Computed values

Si-for-C substitution in the near-interface region of the SiO<sub>2</sub>/4H-SiC(1-100) stack, 2.1 Å into the 4H-SiC from interface 2, at a site bonded to 4 Si by DFT-HSE06 (remark: one site in one model; a metastable level; this method missed its lab check) → +1/0 CTL referenced to the 4H-SiC VBM 0.35 eV, +1/0 charge-transition level with respect to the 4H-SiC CBM, positive below it 2.79 eV, +1/0 trap level above the valence band edge of amorphous SiO<sub>2</sub> 2.84 eV, CTL (+1/0) depth below the a-SiO<sub>2</sub> CBM 4.63 eV